{"compound": "CuIr", "space_group": "P-3m1", "method": "DFT-PBEsol", "bulk resistivity × MFP, directional mean [10⁻¹⁶ Ω m²]": 6.680, "ρλ perpendicular to the c-axis [10⁻¹⁶ Ω m²]": 6.241, "ρλ product along [001] [10⁻¹⁶ Ω m²]": 7.772, "polycrystalline Poisson's ratio ν (Hill average)": 0.312, "longitudinal sound speed in the polycrystalline material [km/s]": 4.956, "polycrystalline transverse sound velocity [km/s]": 2.593}
{"compound": "tetragonal W₂VTa", "space_group": "P4/mmm", "method": "DFT-r2SCAN", "bulk resistivity × MFP, directional mean [10⁻¹⁶ Ω m²]": 6.024, "ρλ perpendicular to the c-axis [10⁻¹⁶ Ω m²]": 6.059, "ρλ product along [001] [10⁻¹⁶ Ω m²]": 5.956, "polycrystalline Poisson's ratio ν (Hill average)": 0.377, "longitudinal sound speed in the polycrystalline material [km/s]": 4.670, "polycrystalline transverse sound velocity [km/s]": 2.075}
{"compound": "beta1-ZnPd", "method": "DFT-PBEsol", "bulk resistivity × MFP, directional mean [10⁻¹⁶ Ω m²]": 10.99, "ρλ perpendicular to the c-axis [10⁻¹⁶ Ω m²]": 14.89, "ρλ product along [001] [10⁻¹⁶ Ω m²]": 7.208, "polycrystalline Poisson's ratio ν (Hill average)": 0.346, "longitudinal sound speed in the polycrystalline material [km/s]": 4.848, "polycrystalline transverse sound velocity [km/s]": 2.355}
{"compound": "Cu2RhPt", "space_group": "P4mm", "method": "DFT-r2SCAN", "bulk resistivity × MFP, directional mean [10⁻¹⁶ Ω m²]": 7.269, "ρλ perpendicular to the c-axis [10⁻¹⁶ Ω m²]": 6.135, "ρλ product along [001] [10⁻¹⁶ Ω m²]": 11.53, "polycrystalline Poisson's ratio ν (Hill average)": 0.337, "longitudinal sound speed in the polycrystalline material [km/s]": 4.817, "polycrystalline transverse sound velocity [km/s]": 2.388}
{"compound": "trigonal Ag₂RhIr", "space_group": "P3m1", "method": "DFT-PBEsol", "bulk resistivity × MFP, directional mean [10⁻¹⁶ Ω m²]": 7.958, "ρλ perpendicular to the c-axis [10⁻¹⁶ Ω m²]": 6.543, "ρλ product along [001] [10⁻¹⁶ Ω m²]": 14.03, "polycrystalline Poisson's ratio ν (Hill average)": 0.335, "longitudinal sound speed in the polycrystalline material [km/s]": 4.570, "polycrystalline transverse sound velocity [km/s]": 2.275}
{"compound": "hexagonal InLaGe", "space_group": "P6₃/mmc", "method": "DFT-PBEsol", "bulk resistivity × MFP, directional mean [10⁻¹⁶ Ω m²]": 36.40, "ρλ perpendicular to the c-axis [10⁻¹⁶ Ω m²]": 34.72, "ρλ product along [001] [10⁻¹⁶ Ω m²]": 40.29, "polycrystalline Poisson's ratio ν (Hill average)": 0.279, "longitudinal sound speed in the polycrystalline material [km/s]": 3.902, "polycrystalline transverse sound velocity [km/s]": 2.160}